With r²SCAN, we obtain for Hf3ZnGa3 (C2/m) a formation energy of -0.53 eV per atom.
Calculations on NiAl2S4 (No. 166) with r2SCAN+rVV10 yield a nearest neighbours (Al–S) of 2.17 Å and a nearest neighbours (Ni–S) of 2.41 Å.
With r2SCAN+rVV10, we obtain for C14H24Ag2F4O4S4 (No. 2) a shear modulus of 6.5 GPa, a Young's modulus of 17.2 GPa, a Poisson ratio of 0.33, a density of 2.16 g/cm³, a hydrostatic bulk modulus of 15.9 GPa and a universal anisotropy index of 1.4.
With r2SCAN+U, we obtain for Y3Ti3O8Se2 (No. 11) a magnetic moment of 0.00 μB per atom.